First-principles data

Compound & Space group & System & Theory & Result \\
\hline
Ti2ZnIn & P4/mmm, No. 123 & - & HSEsol & bulk modulus B 120 GPa \\
BaMgO2 & P4/mmm & - & rigid-ion Morse (force field) & volume per atom 16 Å^3/atom \\
MoPt2Se4Te2 & C2/m, No. 12 & - & HSE06 & computed E_g 0.0 eV \\
Y6Zn2AlIn3 & I4mm, No. 107 & - & HISS & computed E_g 0.0 eV \\
BeAg2SiO4 & I-4, No. 82 & - & r2SCAN & ΔE_f -1.9 eV atom⁻¹ \\
CuC2N3 & Cmcm & +1% biaxial strain in the (010) plane & HSE06+D3 & maximum first-shell bond length around copper 1.809 angstrom; relative change in the (010) interplanar spacing -0.916 % \\
B2 TiRu & Pm-3m, No. 221 & shear strain of +2.25% between the [001] and [110] directions & r2SCAN & ⟨d_NN⟩ 2.628 angstrom; d_min(Ti–first shell) 2.628 angstrom; maximum first-shell bond length around titanium 2.684 angstrom \\
Y3Bi5O4 & C2, No. 5 & - & HSE06 & ΔE_f -1.5 eV atom⁻¹ \\
Cu2Co2PtNi & P4/mmm, No. 123 & +0.5% isotropic strain within the (001) plane & SevenNet-l3i5 (machine-learned potential) & volume per atom 12 Å^3/atom \\
IrRhIn2 & P4/mmm & - & PBEsol & DOS within ~0.2 eV of E_F 0.433 states/eV per atom; mean Fermi speed 4.883 10⁵ m/s; C11 294.3 GPa; C12 102.9 GPa; C13 164.2 GPa; C33 238.0 GPa \\
Mg2BeS3 & Cc, No. 9 & - & HSEsol+SOC & computed lowest direct band-gap energy E_dir 4.443 eV \\
Ca4BiSe2I & I4/mmm, No. 139 & with the lattice vectors of Ca4BiTe2I & vdW-DF-cx & computed lowest direct band-gap energy E_dir 1.282 eV \\
AgIn2AsSe2 & I-4m2, No. 119 & - & HSE06 & computed lowest direct band-gap energy E_dir 0.572 eV \\
GaBNP & P3m1, No. 156 & - & PET-MAD-S 1.6 (machine-learned potential) & volume per atom 12 Å^3/atom \\
ScGeSe3 & Cmc21, No. 36 & +1% isotropic strain within the (010) plane & r²SCAN+rVV10 & volume per atom 24 Å^3/atom \\
ZrPt2SSe5 & P3m1 & +2.25% uniaxial strain along [0001], other dimensions held & HISS+SOC & computed E_g 0.3 eV \\